Calculated properties

crystal & symmetry & case & functional & magnetic moment of Cd [μB] \\
\hline
Ni (nickel) & No. 225 & Cd solute atom at the (111) surface, Cd substituting for an edge Ni atom of the close-packed B-type step (triangular microfacet) on unreconstructed vicinal (332), terrace width 11.3 Å, one Cd per 7.3 Å of step & RPBE on rescaled PBEsol geometries & 0.0 \\